YTiO$_{3}$ (yttrium titanium oxide) (Cc) by r²SCAN+U → Y 4d orbital occupancy per atom 1.2, Y 4d-band center vs. VBM (occupied states) -5.46 eV, Ti 3d orbital occupancy per atom 2.1, Ti 3d-band center vs. VBM (occupied states) -3.94 eV, O 2p orbital occupancy per atom 4.9, O 2p-band center vs. VBM (occupied states) -5.03 eV
Sr$_{2}$Ge$_{2}$S$_{5}$ (P2$_{1}$/c) by r2SCAN → C$_{44}$ 24.7 GPa, C$_{55}$ 28.7 GPa, C$_{66}$ 18.2 GPa, C$_{15}$ -0.8 GPa, C$_{25}$ -0.5 GPa, C$_{35}$ 4.5 GPa